dyscrasite (Ag3Sb) [Pmm2], +1.5% biaxial strain in (001), no Poisson relaxation
functional: DFT (r2SCAN)
mean nearest-neighbor separation: 2.940 Å
shortest Sb–X distance (X in the first shell): 2.980 Å
longest Sb bond length in the first coordination shell: 3.284 Å

monoclinic ordered SnS0.5Te0.25Se0.25 [Pm], cell parameters taken from Ge4S2TeSe
functional: rVV10
mean nearest-neighbor separation: 2.691 Å
average Sn-site bond length (first coordination sphere): 2.696 Å